| formula | symmetry | functional | result |
|---|---|---|---|
| Ag₃AsSe₃ | No. 15 | r2SCAN | first-neighbor distance r(As–Se) 2.41 angstrom; first-neighbor distance r(Ag–Se) 2.58 angstrom |
| Na₃Li₂IO₆ | No. 12 | r2SCAN | calculated E_g (direct) 3.21 eV; calculated E_gap with SO coupling 3.06 eV |
| Ag3ClF4 | Cc | r²SCAN shifted to the HSE06 gap | calculated offset of the absorption onset above the band gap 0.12 eV; photon energy at which the direct absorption coefficient reaches 10 μm⁻¹ 0.95 eV; α_direct at λ = 589 nm 34 per μm; ideal PCE at 0.5 μm absorber thickness (direct transitions only) 22.4 % |
| MnH₂Br₆ | No. 15 | r²SCAN+U+rVV10 | magnetic transition temperature (MFA) 36 K; Curie-Weiss temperature θ_CW 36 K; total magnon bandwidth W_mag 9.7 meV |
| YPaN2Se | I4mm | HSE06 | calculated band-gap energy 2.60 eV |
| Hf₂Ir₂Sn | No. 127 | r2SCAN | rigidity modulus 71.6 GPa; Young modulus 190 GPa; Poisson ratio 0.32; theoretical density 15.3 g cm⁻³; bulk modulus under hydrostatic loading 180 GPa; universal elastic anisotropy (A_U) 0.62 |
| Cr₂WF₈ | No. 2 | r²SCAN+U | volume per atom 13.0 Å³/atom |
| Sr2SnTe3 | Immm | r²SCAN+rVV10 | K/G 1.72; longitudinal wave velocity 3.64 km/s; transverse acoustic velocity 2.08 km/s; average speed of sound 2.31 km/s; characteristic Debye temperature Θ 209 K; minimum lattice thermal conductivity 0.40 W/mK |